Simulation summary

1. bare Co(0001) slab, surface Co atom (bonded to 9 Co, and to W of the adsorbate; 0.2 Å below the adsorbate-free surface's top heavy atom) beside intact adsorbed WF6, θ = 1.19 nm⁻²: PBEsol ΔSCF on r2SCAN+rVV10 geometries (remark: its lab check passed, but had no case like this; partly dissociated, with a bond stretched by over 18%; its calibration, in a metal, may not carry over; about the mean of a spin-split line) Co 2p3/2 binding energy (referenced to the Fermi level, calibrated to one measured line) 778.39 eV